Compound  Symmetry  Method  Average energy of a set of vacancies [eV]
tetragonal Ca5Mg4Ge4  I4/m  r²SCAN  1.17
V4Tc  I4/m  r²SCAN  3.32